Simulation summary

| Formula | Symmetry | Case | Theory | Remark | Result |
|---|---|---|---|---|---|
| tetragonal SrCa₆Mg₂ | P4/mmm | neutral Sr monovacancy (V(Sr)), 36-atom supercell, referenced to the pure elements | HSE06 | doubtful: it includes the strain energy of another functional's geometry | defect formation enthalpy ΔHf 2.08 eV |
| rhombohedral Ba₂NiP | R3m | neutral Ba monovacancy (V(Ba)) (site 2 of 2), 28-atom simulation cell | r²SCAN | - | electronic DOS in a window of about ±0.4 eV centered on the Fermi energy 0.607 states/eV per atom |
| hexagonal Pd₃Cd | P6₃/mmc | - | r2SCAN-L | - | calculated bandgap 0.00 eV |
| montroydite (HgO) | Pnma | Fe substituting for Hg, 1 in 16 | TASK | doubtful: the moment doesn't fit the electron count, so bands are partly filled on this k-mesh | total spin magnetic moment of the cell 4.962 μ_B; max. atomic spin moment ms 4.107 μ_B |
| Be3N2 | - | (10-10) film, about 7 Å thick, with Mg for the outermost Be | r²SCAN | - | electron affinity χ 2.08 eV |
| tetragonal HfRh₆Ga | P4/mmm | neutral Rh antisite on the Hf site (Rh(Hf)), 32-atom supercell, referenced to the pure elements | HSE06 | doubtful: it includes the strain energy of another functional's geometry | defect formation enthalpy ΔHf 4.01 eV |
| trigonal GeSb₄Se₄ | P3̄m1 | - | rVV10 | - | G_VRH 23.83 GPa; Hill Young's modulus EH 59.72 GPa; c11 87.96 GPa; c12 24.63 GPa; c13 27.58 GPa |
| orthorhombic calcium diantimonide (CaSb₂) | Fddd | As substitutional on Sb (As(Sb)) (next to 4 Ca and 8 Sb), site fraction 1/16 | r²SCAN | doubtful: it includes the strain energy of another functional's geometry | substitution energy E_sub 0.02 eV |